Calculated properties

* bare GaP(110) surface, etch step (*P)2(*PH)GaBr → the surface without it + GaBr(g) (GaBr leaving; once the site has reacted with 1 HBr), 1.25 nm² surface cell: r²SCAN+rVV10 (remark: a structure isn't fully relaxed; it's only for a move to another site; its electronic state is in doubt; the saddle may be that of another motion) TS Bader partial charge on the reacting Ga atom 0.79 e